| crystal | symmetry | case | functional | mean bond length d_Al–O from the defect Al to its 3 nearest O atoms (96-atom host supercell, 1×1×1 k-mesh) [Å] | total spin moment m_spin [μ_B] |
|---|---|---|---|---|---|
| ordered Hf0.5Zr0.5O2 | Pc | Al at the Hf position (AlHf), polar orthorhombic phase, Hf and Zr in alternate (001) planes, charge -1, C1 symmetry | DFT (r2SCAN) | 1.926 | 0 |